Computed values

- InPt4Hf [P21/m, #11], neutral argon interstitial, pure-element reservoirs, 24-atom supercell: PBEsol energy of formation 5.54 eV